Simulation summary

Q: What does DD-PBE0 on HSE06 geometries give for a magnesium–magnesium defect pair (Mg_In–Mg_In) in bixbyite In2O3 (charge -1, spin 1/2, on the In site with 6 O at a mean 2.18 Å and the In site with 6 O at a mean 2.19 Å, about C1 symmetry, nucleus: In with 5 O at 2.11 to 2.20 Å, 2.56 Å from the atom with the most spin) (remark: this charge is never the stable one; the isotropic part lacks core polarization)?
A: The ¹¹⁵In isotropic hyperfine constant is -219 MHz and the b(¹¹⁵In) (A∥ = a + 2b) is 1.83 MHz.